Calculated properties

monoclinic CaLa2CoBi in #10, Ba dopant on a La site (BaLa), 1 in 12; DFT (r2SCAN); mean density of states in a window of roughly ±0.4 eV centred on E_F 0.529 states/eV per atom
trigonal Sr3ScFe2O9 in #164, Ba dopant on a Sr site (BaSr) (site 2 of 2), 1 in 9; hybrid DFT (HSE06); mean density of states in a window of roughly ±0.4 eV centred on E_F 0.105 states/eV per atom; spin polarization around the Fermi energy 96.34 %; net spin magnetisation per cell 21 μ_B; largest on-site spin moment 3.415 μ_B
rhombohedral Ag3GaBi3S8 in #166, neutral interstitial Ag (Ag_{i}), 30-atom cell; r2SCAN+D3(BJ)+SOC; mean density of states in a window of roughly ±0.4 eV centred on E_F 0.210 states/eV per atom
cubic BaCuSi in #198, neutral Si-site vacancy (VSi), 24-atom cell; DFT (r2SCAN); mean density of states in a window of roughly ±0.4 eV centred on E_F 0.488 states/eV per atom
Y2Cu2In in C2/m; DFT-PBEsol; mean density of states in a window of roughly ±0.4 eV centred on E_F 0.735 states/eV per atom
triclinic MoCo3Si3Ge in #1; WC; mean density of states in a window of roughly ±0.4 eV centred on E_F 0.789 states/eV per atom
TiN, Y dopant on a Ti site (YTi), 1 in 16; vdW-DF-cx; mean density of states in a window of roughly ±0.4 eV centred on E_F 0.392 states/eV per atom
hexagonal YNbN2 in #194, Ta dopant on a Nb site (TaNb), 1 in 8; optB88-vdW; mean density of states in a window of roughly ±0.4 eV centred on E_F 0.029 states/eV per atom
orthorhombic MoIrSi in #62, As dopant on a Si site (AsSi), 1 in 8; DFT (LDA); mean density of states in a window of roughly ±0.4 eV centred on E_F 0.697 states/eV per atom
monoclinic Ta9ReSi17 in #5; DFT-PBEsol; mean density of states in a window of roughly ±0.4 eV centred on E_F 0.364 states/eV per atom
monoclinic HfNb2C2 in #12, Zr dopant on a Hf site (ZrHf), 1 in 7; DFT-PBEsol; mean density of states in a window of roughly ±0.4 eV centred on E_F 0.337 states/eV per atom
orthorhombic YGa3As2N2 in #25; DFT-PBEsol; mean density of states in a window of roughly ±0.4 eV centred on E_F 0.122 states/eV per atom; E_mix (ref. YGa3N4 and YGa3As4, both Pmm2) 91.89 meV atom⁻¹
Ta2IrB2 in P4/mbm, neutral Ir-on-Ta antisite, 30-atom cell; DFT-PBEsol; mean density of states in a window of roughly ±0.4 eV centred on E_F 0.437 states/eV per atom
CaCuSn in P31m, neutral Sn vacancy, 27-atom cell; hybrid DFT (HSE06); mean density of states in a window of roughly ±0.4 eV centred on E_F 0.432 states/eV per atom
tetragonal CaLa2Pt2 in #127, neutral interstitial Pt (Pt_{i}), 30-atom cell; DFT-PBEsol; mean density of states in a window of roughly ±0.4 eV centred on E_F 0.740 states/eV per atom
ZrTaCSn in P-3m1, N substituting for C (next to 6 Zr), 1 in 8; hybrid DFT (HSE06); mean density of states in a window of roughly ±0.4 eV centred on E_F 0.328 states/eV per atom
Rh5PdSe8 in I-4m2, neutral Rh vacancy (4-fold site), 28-atom cell; DFT-PBEsol; mean density of states in a window of roughly ±0.4 eV centred on E_F 0.548 states/eV per atom
orthorhombic BaPdRhCd in #31; hybrid DFT (HSE06); mean density of states in a window of roughly ±0.4 eV centred on E_F 0.432 states/eV per atom
orthorhombic PtCu in #26, Au dopant on a Pt site (AuPt) (next to 9 Cu and 3 Pt), 1 in 12; DFT (r2SCAN); mean density of states in a window of roughly ±0.4 eV centred on E_F 0.621 states/eV per atom
3C-BaOsO3, Sb dopant on an Os site (SbOs), 1 in 7; r2SCAN+D3(BJ); mean density of states in a window of roughly ±0.4 eV centred on E_F 0.276 states/eV per atom; spin polarization around the Fermi energy -17.23 %; net spin magnetisation per cell 12.55 μ_B; largest on-site spin moment 1.131 μ_B
Pt9CuSn2 in P4/mmm, Ag substituting for Pt (site 4 of 4), 1 in 18; DFT (r2SCAN); mean density of states in a window of roughly ±0.4 eV centred on E_F 0.661 states/eV per atom
HfNb2TiO8 in Pm, Se substituting for O (site 4 of 8), 1 in 16; DFT-PBEsol; mean density of states in a window of roughly ±0.4 eV centred on E_F 0.176 states/eV per atom
orthorhombic Mg8Au3Bi2 in #65, neutral Mg-site vacancy (VMg) (11-fold site), 26-atom cell; DFT-PBEsol; mean density of states in a window of roughly ±0.4 eV centred on E_F 0.328 states/eV per atom
hexagonal SrNi2Ga9 in #191, Pb dopant on a Ga site (PbGa) (2-fold site), 1 in 18; MS-B86bl; mean density of states in a window of roughly ±0.4 eV centred on E_F 0.367 states/eV per atom
tetragonal Al in #139, substitutional vanadium impurity, 1 in 36; DFT (LDA); mean density of states in a window of roughly ±0.4 eV centred on E_F 0.427 states/eV per atom
Ta5W3 in P4/mmm, neutral W-on-Ta antisite (site 1 of 3), 32-atom cell; DFT (r2SCAN); mean density of states in a window of roughly ±0.4 eV centred on E_F 0.837 states/eV per atom
trigonal ordered Ga3.5Al0.5N3P in #156, Sn dopant on a P site (SnP) (next to 1 Al and 3 Ga), 1 in 8; hybrid DFT (HSE06); mean density of states in a window of roughly ±0.4 eV centred on E_F 0.053 states/eV per atom
tetragonal Co2ZrSi2 in #139, Au dopant on a Co site (AuCo), 1 in 10; v2-sregTM; mean density of states in a window of roughly ±0.4 eV centred on E_F 0.579 states/eV per atom
tetragonal MgLaCoAl2 in #123; DFT (r2SCAN) (remark: doubtful: the average over energy may be far from the value at the Fermi level itself, and can even change the other way); mean density of states in a window of roughly ±0.4 eV centred on E_F 0.380 states/eV per atom
monoclinic Ba8AuN2 in #12, Sr dopant on a Ba site (SrBa) (6-fold site), 12.5% Sr; HSEsol; mean density of states in a window of roughly ±0.4 eV centred on E_F 0.678 states/eV per atom
tetragonal La2Pd3RuGe4 in #115; DFT (LDA); mean density of states in a window of roughly ±0.4 eV centred on E_F 0.524 states/eV per atom
rhombohedral ordered Sn0.125Ge0.75Si0.125 in #146, neutral Sn-site vacancy (VSn), 32-atom cell; GFN1-xTB (tight binding); mean density of states in a window of roughly ±0.4 eV centred on E_F 0.362 states/eV per atom